Relaxed structures from a DFT study of these cases:
- an O vacancy with added 2 H near the interface of amorphous HfO2 on amorphous Al2O3
- an O vacancy near the interface of amorphous HfO2 on amorphous Al2O3

They can include metastable forms and reference structures, such as a clean host or a free molecule. Learned potentials proposed many of the starting structures, and made any amorphous part.

A periodic cell (Al52H2Hf40O157, charge +2), relaxed in HSE06:
251
Lattice="11 0 0 0 11 0 0 0 23.3476" pbc="T T T"
Al 3.328 7.17 0.02
O 0.761 4.517 0.132
Hf 0.058 6.556 0.246
Hf 1.222 9.502 0.299
Hf 4.697 2.265 0.43
O 9.68 3.081 0.488
O 3.779 5.455 0.519
O 2.45 0.159 0.555
O 7.128 7.266 0.603
Hf 8.191 1.829 0.772
Hf 8.062 8.951 1.041
Hf 4.505 9.995 1.032
O 10.047 8.221 1.122
O 1.795 7.632 1.152
O 4.421 7.832 1.352
O 7.468 4.974 1.545
O 8.614 10.982 1.475
O 0.979 1.908 1.663
Hf 5.364 5.784 1.827
O 6.33 9.838 1.781
O 5.069 3.72 1.938
O 4.413 1.104 2.017
O 10.18 5.598 1.978
Hf 0.069 3.739 2.105
O 0.86 9.924 2.289
O 7.075 1.757 2.584
Hf 2.337 0.706 2.752
O 3.438 9.891 2.779
O 1.688 4.371 2.931
Hf 2.866 7.946 3.06
Hf 10.614 8.477 3.113
O 8.426 9.035 3.134
Hf 8.463 5.252 3.255
O 3.89 6.246 3.298
Hf 7.426 10.902 3.339
O 9.565 3.475 3.514
O 6.606 6.414 3.487
Hf 5.31 2.558 3.625
O 1.098 7.308 3.578
O 3.471 1.838 4.119
O 9.388 6.972 4.122
O 7.143 3.987 4.354
O 8.986 0.583 4.473
O 1.286 0.824 4.461
Hf 2.673 4.968 4.499
O 4.585 4.164 4.555
Hf 7.438 7.913 4.684
O 6.338 9.735 4.657
O 10.716 9.208 4.959
O 6.488 1.552 5.137
Hf 8.416 2.529 5.053
O 3.129 8.294 5.178
Hf 10.768 0.129 5.494
O 1.859 3.446 5.537
Hf 5.77 5.502 5.595
O 1.265 6.02 5.739
O 7.77 6.1 5.805
O 5.721 7.554 5.783
O 4.205 0.258 6.025
Hf 10.368 7.181 6.033
Hf 4.714 9.314 5.962
Hf 2.644 1.611 6.099
O 10.289 2.098 6.188
O 10.034 5.086 6.16
O 8.558 8.618 6.176
O 3.82 5.753 6.321
O 1.434 0.019 6.852
O 8.113 3.163 6.937
Hf 2.561 7.178 6.906
O 4.392 2.809 7.007
Hf 0.65 4.162 6.968
Hf 5.67 1.249 7.169
O 0.791 8.22 7.194
O 9.909 10.627 7.403
O 7.734 0.797 7.543
O 6.272 5.013 7.517
Hf 8.413 5.11 7.519
Hf 7.96 9.817 7.59
O 5.898 10.044 7.597
O 1.606 2.458 7.818
O 3.68 8.675 7.791
O 9.531 6.943 7.866
Hf 9.435 1.814 8.082
O 1.599 5.58 8.181
O 10.121 3.822 8.427
Hf 0.643 9.914 8.351
O 3.894 0.743 8.586
Hf 4.965 4.023 8.701
O 6.039 2.329 8.937
O 0.014 0.782 9.355
O 8.457 9.232 9.385
Hf 4.322 9.901 9.362
Hf 2.28 1.633 9.548
O 3.199 3.5 9.586
O 8.412 5.464 9.568
O 4.225 5.832 9.574
O 2.156 10.302 9.713
Hf 9.476 7.325 9.876
O 0.128 8.596 9.914
O 8.917 2.187 10.013
Hf 2.2 5.273 9.985
O 5.797 8.395 10.027
O 5.939 10.905 10.31
O 0.837 3.889 10.549
Hf 9.625 4.069 10.542
O 2.354 7.177 10.603
O 5.678 3.903 10.828
Hf 5.733 1.83 10.892
Hf 4.541 7.206 10.994
O 10.521 6.054 11.057
Hf 7.293 9.585 11.058
O 3.821 1.502 11.181
O 3.725 9.11 11.229
Hf 10.244 0.87 11.268
Hf 1.624 8.955 11.379
O 1.378 1.485 11.504
O 8.387 7.841 11.487
O 8.299 0.257 11.77
O 10.263 2.697 12.119
O 8.276 4.409 12.076
Al 6.544 4.715 12.085
O 6.141 6.455 12.084
O 0.041 10.148 12.094
Al 0.963 3.21 12.19
H 3.312 5.905 12.327
Al 2.844 1.227 12.659
O 6.546 2.034 12.737
Al 10.782 6.244 12.8
Al 7.52 7.295 12.971
O 1.094 7.482 13.031
O 6.865 9.07 12.978
O 0.732 4.777 13.129
O 2.205 10.508 13.176
Al 8.168 1.271 13.355
O 2.255 2.845 13.388
O 4.331 0.643 13.607
O 9.092 6.312 13.584
O 9.864 0.664 13.742
Al 2.731 6.62 13.756
Al 0.437 10.708 13.83
O 6.59 4.553 13.882
Al 8.384 4.502 13.985
O 3.588 8.2 13.962
Al 5.691 1.525 14.225
H 0.579 8.468 14.192
Al 3.653 10.044 14.242
O 8.671 2.768 14.29
O 4.392 5.863 14.524
O 7.07 0.42 14.568
Al 6.869 9.643 14.649
Al 1.532 4.058 14.699
O 6.796 7.347 14.747
O 0.332 9.182 14.861
O 0.841 1.092 15.008
Al 10.228 2.07 14.954
Al 4.923 7.532 15.037
O 1.957 5.803 15.147
Al 5.395 4.585 15.164
O 5.213 9.485 15.284
O 5.252 2.762 15.434
O 10.845 3.767 15.359
O 8.316 9.189 15.608
O 8.424 5.188 15.805
O 3.148 10.837 15.756
Al 8.235 7.241 15.89
O 2.414 3.175 16.003
Al 2.231 1.333 16.056
O 9.997 7.055 16.208
O 9.55 1.213 16.352
Al 10.241 5.134 16.454
Al 0.088 8.404 16.487
Al 9.06 10.492 16.522
O 4.323 7.352 16.686
O 5.848 4.906 16.897
Al 2.252 6.217 16.872
Al 4.352 10.292 17.016
Al 5.502 2.366 17.212
O 1.631 7.883 17.176
O 5.334 0.687 17.44
O 7.219 2.876 17.427
Al 7.626 4.685 17.362
O 0.7 5.473 17.387
O 10.419 9.796 17.417
O 7.377 7.155 17.477
Al 8.513 1.745 17.637
O 7.959 0.056 17.753
O 2.529 1.537 17.755
Al 2.548 3.369 17.804
Al 5.629 7.604 17.815
O 9.545 4.345 17.934
O 3.188 5.159 17.935
O 5.508 9.314 18.026
O 2.95 10.063 18.183
O 4.408 3.161 18.427
Al 4.904 4.973 18.473
Al 2.127 8.649 18.687
Al 6.758 10.298 18.758
O 1.164 3.519 18.955
Al 0.169 5.026 19.065
O 7.614 5.148 19.099
Al 10.704 10.396 19.15
O 9.177 2.077 19.186
O 5.323 6.581 19.182
Al 2.71 0.498 19.25
Al 8.003 6.988 19.282
O 0.875 0.62 19.525
O 9.719 6.902 19.505
O 7.611 8.882 19.484
Al 8.808 3.866 19.619
O 0.624 8.973 19.567
O 1.118 6.259 19.971
O 3.036 7.936 19.974
O 6.694 0.457 20.15
Al 1.01 2.28 20.199
O 2.759 1.982 20.29
O 5.348 4.435 20.277
O 9.466 10.765 20.329
Al 3.967 3.217 20.411
Al 0.004 7.566 20.443
Al 8.277 1.284 20.542
O 10.264 4.26 20.55
O 3.794 10.641 20.526
Al 2.689 6.318 20.797
O 7.83 3.043 20.87
Al 5.732 6.097 20.982
O 7.271 7 21.01
O 2.979 4.54 21.13
Al 3.998 8.89 21.15
Al 7.256 8.739 21.199
Al 5.273 0.31 21.285
O 5.048 2.255 21.456
O 5.675 9.387 21.526
Al 6.379 3.493 21.65
O 4.332 6.975 21.715
O 0.493 2.424 21.899
O 0.109 8.114 22.148
Al 9.601 10.613 22.074
O 8.547 1.002 22.292
Al 10.397 3.883 22.341
O 6.402 5.104 22.402
O 1.95 6.357 22.443
O 8.416 9.324 22.405
O 9.462 5.565 22.712
O 3.152 8.985 22.785
O 0.135 10.963 22.825
Al 2.517 4.569 22.905
O 5.159 0.371 23.052
O 2.832 2.802 23.24
Al 1.36 1.55 23.272
O 6.629 2.703 23.289
Al 7.788 5.751 23.297

A periodic cell (Al52H2Hf40O157, charge +2), relaxed in HSE06:
251
Lattice="11 0 0 0 11 0 0 0 23.3476" pbc="T T T"
Al 3.318 7.148 0.013
O 0.738 4.49 0.133
Hf 0.048 6.522 0.251
Hf 1.197 9.466 0.285
Hf 4.672 2.243 0.425
O 9.652 3.065 0.492
O 3.765 5.432 0.529
O 2.426 0.133 0.553
O 7.106 7.244 0.619
Hf 8.145 1.832 0.784
Hf 8.047 8.924 1.044
Hf 4.483 9.986 1.017
O 10.025 8.186 1.144
O 1.781 7.607 1.163
O 4.398 7.809 1.359
O 8.572 10.979 1.477
O 7.452 4.963 1.557
O 0.943 1.878 1.658
Hf 5.355 5.764 1.815
O 6.306 9.807 1.774
O 4.39 1.076 2.011
O 5.041 3.705 1.963
O 10.163 5.573 1.998
Hf 0.015 3.699 2.09
O 0.858 9.882 2.294
O 7.041 1.756 2.629
Hf 2.296 0.667 2.732
O 3.433 9.869 2.792
O 1.665 4.341 2.886
Hf 2.863 7.928 3.049
Hf 10.619 8.427 3.121
O 8.42 9.031 3.137
Hf 8.449 5.254 3.269
O 3.888 6.234 3.327
Hf 7.391 10.881 3.315
O 9.523 3.459 3.521
O 6.596 6.425 3.49
O 1.11 7.25 3.59
Hf 5.255 2.563 3.656
O 3.404 1.832 4.089
O 9.385 6.975 4.134
O 1.215 0.793 4.433
O 7.096 3.998 4.359
Hf 2.585 4.957 4.438
O 8.91 0.553 4.507
O 4.519 4.188 4.58
Hf 7.438 7.935 4.688
O 6.305 9.736 4.651
O 10.711 9.172 4.973
Hf 8.362 2.511 5.06
O 6.416 1.593 5.214
O 3.133 8.217 5.214
Hf 10.708 0.109 5.504
O 1.777 3.453 5.511
Hf 5.796 5.531 5.518
O 1.323 6.013 5.779
O 7.782 6.103 5.774
O 5.703 7.549 5.781
O 4.128 0.242 6.042
Hf 2.547 1.583 6.037
Hf 4.688 9.325 5.968
Hf 10.347 7.222 6.075
O 10.24 2.066 6.181
O 10.057 5.14 6.196
O 8.527 8.646 6.194
O 3.896 5.611 6.641
O 1.364 0.011 6.845
O 4.222 2.742 6.814
O 8.127 3.18 6.929
Hf 0.656 4.194 7.008
Hf 2.561 7.185 6.961
Hf 5.592 1.268 7.231
O 0.806 8.209 7.246
O 6.286 4.976 7.431
O 9.853 10.647 7.43
Hf 8.399 5.12 7.529
Hf 7.915 9.858 7.614
O 5.859 10.082 7.579
O 7.652 0.849 7.679
O 1.592 2.473 7.813
O 3.673 8.699 7.808
O 9.494 6.989 7.885
Hf 9.406 1.84 8.104
Hf 4.575 4.201 8.162
O 1.657 5.562 8.242
O 10.103 3.851 8.434
Hf 0.601 9.941 8.4
O 3.913 0.815 8.637
O 5.818 2.654 8.87
O 10.983 0.821 9.376
O 8.381 9.248 9.395
Hf 4.265 9.948 9.397
Hf 2.202 1.675 9.59
O 3.221 3.535 9.592
O 8.375 5.503 9.567
O 4.285 5.765 9.725
O 2.126 10.37 9.697
Hf 9.429 7.362 9.902
O 0.08 8.631 9.942
O 8.879 2.238 10.024
O 5.733 8.472 10.05
Hf 2.194 5.31 10.093
O 5.911 0.006 10.291
O 0.85 3.872 10.529
O 2.393 7.269 10.499
Hf 9.58 4.109 10.561
H 4.859 4.604 10.711
Hf 5.54 1.931 10.761
O 10.511 6.076 11.051
Hf 4.503 7.303 11.059
Hf 7.25 9.657 11.094
O 3.697 1.477 11.194
Hf 10.197 0.919 11.328
O 5.357 3.99 11.296
O 3.676 9.199 11.276
O 8.366 7.914 11.518
Hf 1.565 8.981 11.471
O 1.298 1.5 11.556
O 8.262 0.289 11.759
O 10.227 2.798 12.118
O 8.217 4.456 12.079
O 6.125 6.539 12.128
O 10.972 10.165 12.108
Al 0.938 3.256 12.202
Al 6.526 4.818 12.263
H 3.26 5.927 12.275
O 6.449 2.053 12.62
Al 2.741 1.234 12.714
Al 10.78 6.306 12.806
O 1.134 7.496 12.944
Al 7.515 7.377 13.017
O 6.824 9.132 13.009
O 0.75 4.842 13.103
O 2.114 10.464 13.215
Al 8.089 1.351 13.319
O 2.264 2.921 13.358
O 4.232 0.664 13.622
O 9.824 0.785 13.642
O 9.097 6.345 13.579
Al 2.689 6.645 13.742
O 3.597 8.201 13.92
Al 0.315 10.703 13.89
O 6.621 4.611 13.993
Al 8.413 4.564 14.046
Al 5.609 1.581 14.147
O 8.62 2.816 14.283
Al 3.596 10.047 14.255
O 6.995 0.504 14.513
O 4.362 5.866 14.489
Al 1.522 4.096 14.696
Al 6.822 9.742 14.685
O 6.77 7.331 14.754
O 0.855 1.22 14.884
Al 10.209 2.137 14.903
Al 4.918 7.536 15.019
O 1.938 5.843 15.146
Al 5.352 4.609 15.187
O 10.806 9.657 15.215
O 10.809 3.847 15.312
O 5.161 9.512 15.284
O 5.198 2.796 15.391
O 8.215 9.199 15.627
O 8.437 5.218 15.83
O 3.069 10.822 15.77
Al 8.21 7.323 15.919
Al 2.181 1.349 16.042
O 2.382 3.201 16.002
O 9.98 7.096 16.22
O 9.629 1.223 16.306
Al 9.317 10.426 16.366
Al 10.235 5.198 16.462
Al 0.053 8.47 16.507
O 4.317 7.348 16.671
O 5.835 4.891 16.907
Al 2.246 6.253 16.873
Al 4.334 10.309 17.007
Al 5.501 2.388 17.164
O 1.615 7.926 17.167
Al 7.624 4.67 17.348
O 5.307 0.716 17.362
O 7.237 2.858 17.358
O 0.703 5.503 17.391
O 7.354 7.155 17.496
Al 8.504 1.665 17.559
O 10.351 9.706 17.633
O 8.015 10.986 17.614
O 2.479 1.546 17.748
Al 2.53 3.381 17.798
Al 5.611 7.617 17.819
O 3.181 5.173 17.931
O 9.573 4.376 17.951
O 5.518 9.333 18.015
O 2.952 10.068 18.2
O 4.399 3.161 18.417
Al 4.894 4.975 18.473
Al 2.107 8.664 18.702
Al 6.851 10.267 18.683
O 1.159 3.535 18.962
O 9.111 2.056 19.136
Al 0.141 5.032 19.055
O 7.604 5.126 19.089
Al 2.683 0.503 19.247
O 5.313 6.582 19.185
Al 10.688 10.376 19.236
Al 8.003 6.972 19.279
O 9.718 6.881 19.535
O 7.636 8.864 19.489
O 0.856 0.624 19.554
Al 8.8 3.835 19.591
O 0.667 8.986 19.688
O 1.105 6.241 19.99
O 3.044 7.911 19.957
O 6.694 0.426 20.099
Al 0.999 2.29 20.197
O 2.749 1.982 20.288
O 5.345 4.429 20.277
Al 3.969 3.204 20.391
O 9.443 10.788 20.385
Al 8.252 1.277 20.525
O 10.249 4.222 20.549
Al 0.004 7.551 20.466
O 3.769 10.635 20.541
Al 2.683 6.298 20.79
O 7.83 3.038 20.88
Al 5.721 6.093 20.979
O 7.262 6.989 21.016
O 2.982 4.522 21.136
Al 3.982 8.883 21.138
Al 7.246 8.733 21.189
Al 5.274 0.289 21.254
O 5.05 2.237 21.442
O 5.662 9.373 21.526
Al 6.368 3.488 21.643
O 4.318 6.961 21.723
O 0.473 2.402 21.904
Al 9.549 10.637 22.121
O 0.1 8.083 22.187
O 8.472 1.006 22.311
Al 10.372 3.86 22.329
O 6.38 5.096 22.411
O 1.94 6.33 22.449
O 8.395 9.312 22.42
O 9.445 5.544 22.723
O 3.132 8.964 22.786
Al 2.5 4.546 22.901
O 0.094 10.949 22.865
O 5.146 0.359 23.04
O 2.808 2.779 23.247
Al 1.333 1.524 23.267
O 6.593 2.716 23.306
Al 7.771 5.736 23.296

A periodic cell (Al52H2Hf40O157, charge +1, net moment 1 μB), relaxed in HSE06:
251
Lattice="11 0 0 0 11 0 0 0 23.3476" pbc="T T T"
Al 3.315 7.159 0.048
O 0.748 4.504 0.149
Hf 0.057 6.538 0.275
Hf 1.199 9.48 0.312
Hf 4.681 2.237 0.415
O 9.66 3.075 0.504
O 3.763 5.441 0.542
O 2.426 0.146 0.554
O 7.124 7.257 0.612
Hf 8.161 1.832 0.793
Hf 4.49 9.982 1.035
Hf 8.056 8.938 1.06
O 1.769 7.621 1.193
O 10.034 8.204 1.159
O 4.41 7.812 1.38
O 8.587 10.977 1.476
O 7.464 4.976 1.586
O 0.959 1.906 1.663
Hf 5.361 5.757 1.828
O 6.314 9.815 1.791
O 5.051 3.691 1.934
O 4.401 1.072 2.003
O 10.17 5.591 2.012
Hf 0.042 3.727 2.118
O 0.835 9.927 2.304
O 7.054 1.741 2.613
Hf 2.294 0.672 2.737
O 3.414 9.872 2.782
O 1.658 4.382 2.948
Hf 2.889 7.931 3.138
Hf 10.619 8.458 3.14
O 8.43 9.042 3.157
Hf 8.464 5.269 3.318
O 3.909 6.219 3.338
Hf 7.383 10.876 3.353
O 9.538 3.468 3.534
O 6.592 6.436 3.488
Hf 5.273 2.532 3.627
O 1.107 7.291 3.651
O 3.434 1.783 4.098
O 9.426 6.994 4.15
O 7.089 3.961 4.325
O 1.218 0.803 4.433
O 8.936 0.549 4.504
O 4.545 4.146 4.534
Hf 2.636 4.966 4.512
Hf 7.473 7.927 4.722
O 6.303 9.709 4.662
Hf 8.369 2.502 5.046
O 10.735 9.173 5.015
O 6.438 1.539 5.165
O 3.196 8.196 5.207
Hf 10.726 0.113 5.519
O 1.806 3.427 5.505
Hf 5.809 5.506 5.469
O 7.808 6.024 5.673
O 5.756 7.521 5.842
O 1.391 6.023 5.855
Hf 2.578 1.566 6.042
Hf 4.682 9.271 6.004
O 4.139 0.213 6.089
O 10.09 5.116 6.134
Hf 10.551 7.189 6.058
O 10.272 2.077 6.193
O 8.523 8.64 6.222
O 3.884 5.523 6.499
O 1.381 0.006 6.837
O 4.244 2.737 6.813
O 8.131 3.18 6.896
Hf 0.632 4.12 6.983
Hf 5.603 1.254 7.231
Hf 2.674 7.001 7.266
O 0.941 8.181 7.294
O 6.31 5.006 7.399
O 9.875 10.64 7.443
Hf 8.434 5.125 7.472
O 7.671 0.848 7.633
Hf 7.922 9.851 7.617
O 5.876 10.082 7.621
O 1.621 2.442 7.821
O 9.588 6.96 7.837
O 3.702 8.694 7.84
Hf 9.409 1.816 8.104
Hf 4.62 4.215 8.171
O 1.517 5.489 8.242
O 10.082 3.827 8.413
Hf 0.642 9.921 8.392
O 3.979 0.85 8.722
O 5.876 2.653 8.827
O 3.973 6.045 9.133
O 10.986 0.822 9.383
O 8.377 9.205 9.387
Hf 4.3 9.93 9.417
O 8.384 5.506 9.516
Hf 2.193 1.684 9.623
O 3.271 3.544 9.595
O 2.14 10.392 9.691
Hf 9.436 7.342 9.869
O 0.064 8.643 9.94
O 8.86 2.215 10.009
Hf 2.141 5.247 10.105
O 5.721 8.48 10.093
O 5.923 0.005 10.326
O 0.848 3.744 10.487
Hf 9.562 4.082 10.528
O 2.236 7.198 10.551
Hf 5.506 1.922 10.697
O 10.517 6.03 11.02
Hf 4.376 7.178 10.958
O 5.403 4.05 11.106
Hf 7.229 9.601 11.086
O 3.675 1.529 11.239
H 4.488 4.405 11.202
O 3.628 9.108 11.236
Hf 10.189 0.889 11.323
O 8.373 7.873 11.51
Hf 1.542 8.943 11.479
O 1.279 1.466 11.594
H 3.498 5.405 11.628
O 8.263 0.264 11.753
O 8.195 4.439 12.024
O 10.2 2.787 12.107
O 6.093 6.54 12.069
O 10.961 10.149 12.126
Al 0.916 3.222 12.201
Al 6.517 4.837 12.184
O 6.425 2.059 12.571
Al 2.726 1.231 12.742
Al 10.761 6.286 12.781
Al 7.468 7.359 12.996
O 1.067 7.511 12.984
O 6.836 9.122 13.021
O 0.763 4.837 13.056
O 2.103 10.487 13.247
Al 8.079 1.357 13.276
O 2.245 2.918 13.373
O 4.224 0.677 13.643
O 9.815 0.793 13.643
O 9.079 6.306 13.556
Al 2.68 6.752 13.748
O 6.592 4.63 13.928
Al 0.308 10.713 13.893
Al 8.383 4.568 14.013
Al 5.606 1.611 14.115
O 3.482 8.295 14.143
O 8.598 2.826 14.259
Al 3.567 10.094 14.315
O 6.991 0.531 14.489
O 4.344 5.922 14.453
Al 1.52 4.12 14.676
Al 6.825 9.773 14.677
O 6.752 7.323 14.756
O 0.835 1.235 14.905
Al 10.188 2.15 14.89
Al 5.345 4.657 15.15
O 1.929 5.865 15.131
Al 4.897 7.587 15.051
O 10.792 9.677 15.227
O 10.798 3.868 15.286
O 5.185 9.556 15.324
O 5.196 2.836 15.36
O 8.205 9.214 15.63
O 8.414 5.222 15.816
O 3.069 10.88 15.813
Al 8.19 7.339 15.913
O 2.365 3.234 16.01
Al 2.159 1.388 16.059
O 9.962 7.107 16.211
O 9.605 1.241 16.299
Al 10.217 5.204 16.446
Al 9.316 10.439 16.362
Al 0.042 8.479 16.507
O 4.344 7.356 16.706
O 5.822 4.899 16.89
Al 2.216 6.263 16.863
Al 4.351 10.348 17.024
Al 5.486 2.436 17.14
O 1.605 7.939 17.174
Al 7.615 4.678 17.339
O 5.294 0.769 17.367
O 7.228 2.873 17.353
O 0.678 5.519 17.387
O 7.358 7.173 17.505
Al 8.486 1.675 17.557
O 10.345 9.719 17.639
O 8.011 10.992 17.618
O 2.453 1.579 17.766
Al 2.514 3.413 17.806
Al 5.624 7.649 17.845
O 9.559 4.38 17.939
O 3.163 5.204 17.93
O 5.526 9.367 18.049
O 2.957 10.086 18.212
O 4.386 3.196 18.414
Al 4.88 5.006 18.461
Al 2.112 8.677 18.705
Al 6.881 10.264 18.711
O 1.147 3.566 18.974
O 9.107 2.06 19.131
Al 0.12 5.065 19.063
O 7.601 5.133 19.082
O 5.316 6.596 19.197
Al 10.691 10.389 19.24
Al 2.68 0.522 19.256
Al 8.016 6.968 19.283
O 9.737 6.861 19.531
O 7.666 8.862 19.503
O 0.854 0.639 19.569
Al 8.796 3.839 19.585
O 0.665 8.994 19.688
O 1.113 6.252 20.001
O 3.043 7.926 19.969
O 6.705 0.429 20.111
Al 0.999 2.313 20.203
O 2.75 2.004 20.292
O 5.349 4.442 20.285
Al 3.974 3.222 20.393
O 9.446 10.794 20.39
Al 8.259 1.287 20.531
Al 0.01 7.56 20.477
O 10.236 4.231 20.554
O 3.764 10.648 20.556
Al 2.688 6.315 20.808
O 7.825 3.043 20.871
Al 5.725 6.099 20.992
O 7.271 6.987 21.012
O 2.986 4.538 21.145
Al 7.256 8.726 21.203
Al 3.981 8.892 21.153
Al 5.278 0.29 21.256
O 5.053 2.244 21.441
O 5.668 9.372 21.509
Al 6.374 3.494 21.65
O 4.321 6.97 21.736
O 0.477 2.422 21.911
Al 9.555 10.642 22.128
O 0.096 8.091 22.195
O 8.488 1.018 22.311
Al 10.373 3.876 22.345
O 6.393 5.101 22.424
O 8.399 9.32 22.428
O 1.944 6.347 22.464
O 9.454 5.552 22.736
O 3.139 8.969 22.805
Al 2.507 4.557 22.911
O 0.101 10.958 22.866
O 5.152 0.347 23.038
O 2.817 2.788 23.244
Al 1.337 1.54 23.273
O 6.607 2.708 23.3
Al 7.783 5.735 23.326
